Q: What does r²SCAN give for Y4TiSi2O9F6 (space group Cmcm) (at 600 K)?
A: The wavenumber below which modes carry 50% of the heat in a polycrystal with 100 nm grains is 74 1/cm and the wavenumber below which modes carry 90% of the heat in a polycrystal with 100 nm grains is 343 1/cm.

Q: What does r2SCAN + spin-orbit coupling give for holes in In2Ca (space group #194) (remark: The undoped crystal's own electrons and holes change the coefficient by 10 μV/K or more up to 10²⁰ per cm³ at 300 K, up to 10²¹ at 600 K and up to 10²¹ at 900 K, and the second set's often at heavier doping and lower temperature too. Those values, of which some even have their sign reversed, hang on the overlap, and on giving electrons and holes the same relaxation time. r2SCAN can close a real gap. HSE06 gives these bands no gap)?
A: The Seebeck coefficient α for a doping density of 1e+18/cm³ at 300 K is -14 uV/K, the Seebeck coefficient α for a doping density of 1e+19/cm³ at 300 K is -14 uV/K, the Seebeck coefficient α for a doping density of 1e+20/cm³ at 300 K is -12 uV/K and the Seebeck coefficient α for a doping density of 1e+21/cm³ at 300 K is 13 uV/K.